Calculated properties

- CaScSe4Sr2 (space group P2/m, #10): r2SCAN+rVV10 formation energy from the elements -2.2 eV atom⁻¹
- Au4PdSc (space group C2/m, #12): r2SCAN average QTAIM charge of Sc 1.71 e, average QTAIM charge of Pd -0.16 e, average QTAIM charge of Au -0.39 e
- F5LaNi (space group C2/c, #15): r2SCAN+U pressure coefficient of the band gap dE_g/dP 16.6 meV/GPa, calculated bandgap volume deformation potential αV -1.35 eV, calculated volume deformation potential of the minimum direct band gap -1.54 eV, logarithmic volume derivative of the magnetic moment 0.02, B 81.3 GPa
- K3SnCl6 (space group R-3): r2SCAN+rVV10 mean energy of the filled chlorine 3p states measured from the valence band edge -2.59 eV
- Sc3Au4Ga2 (space group C2/m): r2SCAN shortest Au–Ga distance 2.51 Å, shortest Sc–Au distance 2.92 Å
- Ni2Zn3 (space group R-3m): r2SCAN average volume per atom 12 Å^3/atom
- Ge6Mn6Yb (space group Amm2, #38): r2SCAN Ge 4s PDOS per atom integrated over occupied states 1.4, EF-referenced center of mass of the occupied Ge 4s partial DOS -9.00 eV, Ge 4p PDOS per atom integrated over occupied states 3.0, EF-referenced center of mass of the occupied Ge 4p partial DOS -3.51 eV
- CsLi2P (space group Pmmn): r2SCAN+rVV10 shifted to the HSE06 gap refractive index for 589 nm light polarised parallel to the a-axis 2.51, refractive index at 589 nm for light polarized along b 2.80, refractive index nc at 589 nm 2.82